Calculated properties

HSE06 predicts that SrTl2Se2O8 (space group R-3m) has a mean electron mass of 1.13 electron masses.

LMBJ predicts that CaMg2P2 (space group I4/mmm) (remark: doubtful) has a mean electron mass of 0.33 electron masses.